According to HSE12, KNaMgTe₂ [No. 119] has a theoretical Eg of 2.72 eV.

According to mTASK, Ti₂As₃S [No. 99] has a theoretical Eg of 0.00 eV.

According to mTASK, V₂MoO₈ [No. 35] (ε_biax = +2% in the (001) plane) has a theoretical Eg of 1.59 eV.

According to GGA-PBEsol, Mo₂SnPbO₈ [No. 4] has a theoretical Eg of 3.04 eV.